Calculations on AlGa3P2Sb2 (space group No. 8) with PBE (remark: doubtful: it includes the strain energy of another functional's geometry) yield a formation energy of -0.01 eV per atom. With GW (G0W0 from PBE), we obtain for rhombohedral BaTiO3 (space group R3m) (+1.5% biaxial strain in the (0001) plane) a theoretical band gap of 4.04 eV. When unstrained BaTiO3 (tetragonal perovskite) is measured, the band gap is 3.2 eV (approximate value). With PBE+rVV10L, we obtain for 4H-SiC (under biaxial strain of +1.6% in the (11-20) plane) a mean electron effective mass of 0.35 electron masses. In experiments on unstrained SiC (4H, P63mc), the electron mass is 0.36 m_e (conductivity). Calculations on a sheet of Ta3NbSe8 with r2SCAN yield a density of states within about 0.2 eV of the Fermi level of 0.404 states/eV per atom.